First-principles data

- Ir (Fm-3m), Mn-H pair (Mn on Ir's site and interstitial H), 108-site supercell: DFT-r2SCAN (remark: not checked against measurements; only an order of magnitude, with no vibrational entropy) log10 of the equilibrium pairing constant (the pairs' concentration over the product of the lone atoms', all per host atom, in dilute solution at 100 °C) 3.1, log10 of the equilibrium pairing constant (the pairs' concentration over the product of the lone atoms', all per host atom, in dilute solution at 400 °C) 2.3